Computed values

With r²SCAN, we obtain for an N vacancy near the Si₃N₄/Al₀.₂₅Ga₀.₇₅N interface, polar faces of Al₀.₂₅Ga₀.₇₅N (a-Si₃N₄/Al₀.₂₅Ga₀.₇₅N(0001̄) N-face, interface 2, 4.0 Å into the a-Si₃N₄, site bonded to 3 Si) (remark: one site in one model; shallow levels aren't counted; the defect moves or rebonds away from this site) a stable defect charge at EF − EV = 0, with EV that of Al₀.₂₅Ga₀.₇₅N of 3 e and a stable defect charge state at EF = EC of Al₀.₂₅Ga₀.₇₅N of -1 e.
With scalar-relativistic LDA, we obtain for an isolated pair of neutral Cl and Lu atoms (lowest electronic state found, head-on collision, by centre-of-mass energy) (remark: not checked against measurements) a minimum internuclear distance at a collision energy of 1000 eV of 0.580 Å and a minimum internuclear distance at a collision energy of 3000 eV of 0.4117 Å.
Calculations on gaseous SbHBr⁺ (singlet, cation of: bromohydridoantimony) with ωB97X-D3(BJ) yield an antimony–hydrogen distance of 1.704 Å, an antimony–bromine distance of 2.373 Å and an angle subtended at Sb by Br and H of 94 °.
Calculations on the reaction TiF₄(OH₂)(g) + e⁻ → TiF₃(OH₂)⁻(g, weakly bound fragment complex) + F(g) with PBE0-D3(BJ)//ωB97X-D3(BJ) (remark: not checked against measurements; a ground state's spin is unsure) yield a thermochemical onset at 0 K of 4.58 eV.
With RPBE//rev-vdW-DF2, we obtain for the reaction chain-C6* → CCCCC* + C* on Si-terminated C54-TiSi2(111) (chain-C6: a chain of bare carbon atoms) (remark: not checked against measurements; the surface itself rearranges) an energy change of the surface reaction, each species adsorbed on its own of -0.26 eV.
With r²SCAN+rVV10, we obtain for wz-GaN with a cation-site Sc concentration of 58.3% (fully relaxed Sc₂₈Ga₂₀N₄₈ supercell, one special quasi-random structure) (remark: not checked against measurements) a longitudinal sound velocity v33^D of 6.68 km s⁻¹.
With r²SCAN, we obtain for a Zn atom (bonded to 5 O; 2.40 Å from the defect) at an O vacancy holding two H (charge +2; as one H on metal and a hydroxyl; the missing O was bonded to 1 In and 2 Ga; nearest metals Ga at 1.9 Å, Ga at 2.1 Å, In at 2.3 Å, Zn at 2.9 Å and Zn at 3.1 Å) in amorphous InGaZnO₄ (remark: not checked against measurements; a learned potential made the glass; includes a lasting rearrangement of the glass; without the cell's charged background, about 0.2 eV higher per unit of positive charge; with the core hole its sign may differ) an initial-state Zn 1s core-level shift (CLS) from the mean Zn binding energy in the defect-free film of -0.19 eV and an initial-state Zn 1s core-level shift (CLS) from the same atom's binding energy in the pristine structure of -0.03 eV.
With harmonic transition-state theory on rev-vdW-DF2, we obtain for the reaction Al(CH3)3F* → Al(CH3)3* + F* on W(110) (remark: this method missed its lab check on barriers; a pose with a barely broken bond is lower; only an estimate, as no saddle converged) a log10 kf(200 °C) in s⁻¹ of 13.0, a log10 kf(300 °C) in s⁻¹ of 13.0 and a log10 kf(400 °C) in s⁻¹ of 13.0.
Calculations on the etch step (*O)3Si(OH) + HF(g) + HF(g) → (*O)2SiF(OH) + *OH + HF(g) (HF breaking the Si-O back bond, with a second HF as the proton's relay) on hydroxylated α-cristobalite SiO₂(101) surface with a single-silanol density of 4.9 OH/nm² (surface unit cell of 1.63 nm²) with ωB97M-V//r²SCAN+rVV10 with a CCSD(T) cluster correction (remark: r2SCAN+rVV10 missed its lab check on barriers) yield an intrinsic barrier from the adsorbed state of 1.61 eV, an energy of the TS referenced to the separated reactants of 0.44 eV and an activation energy of the reverse reaction, measured from the adsorbed products of 0.91 eV.
With B3LYP-D4/C-PCM, we obtain for the first transition state in the aqueous cleavage of the Sn-O bond of Sn(OH)3-OSn(OH)2CH3 (a cluster model of a tin-oxo resist) by H3PO4 (3 further explicit waters, etchant at 1 mol/L, a path on which the metal first binds the new group; at this point: Sn-O forms) a tin–oxygen separation along the bond to the leaving group of 2.205 Å, a magnitude of the imaginary wavenumber of 48 cm⁻¹, a length of the forming Sn–O bond of 3.067 Å and an angle between the forming bond and the leaving-group bond of 57 °.
Calculations on the reaction Hf(MeCp)2Me(OMe) → Hf(MeCp)2(OMe)* + Me* (Hf(MeCp)2Me(OMe) = methoxo(methyl)bis(methylcyclopentadienyl)hafnium) on hydroxylated monoclinic ZrO2(-111), with 4.5 bridging OH per nm² (1.33 nm² cell) with ωB97M-V//r²SCAN+rVV10 (remark: r2SCAN+rVV10 missed its lab check on barriers) yield a transition-state energy referenced to the reactants at infinite separation of -0.71 eV.
Calculations on the reaction Si2Cl6(g) → Si2Cl5* + Cl* (dissociative adsorption) at the two atoms of one dimer (bare Si and bare Si) on otherwise hydrogen-terminated Si(001)-2×1 surface (2.36 nm² surface cell) with HSE06-D3(BJ)//r²SCAN+rVV10 (remark: not checked against measurements) yield an E(pre-reaction complex) − E(surface) − E(gas-phase reactant) of -0.74 eV and a product energy relative to the isolated reactants of -3.04 eV.